monoclinic RbCsH4P2O8 (space group No. 6)
functional: DFT (PBE)
density: 2.880 g/cm³
mean distance to the nearest neighbour: 1.474 Å
lattice constant a: 4.957 Å
lattice constant b: 6.360 Å
lattice constant c: 7.856 Å
β of the conventional cell: 106.3 °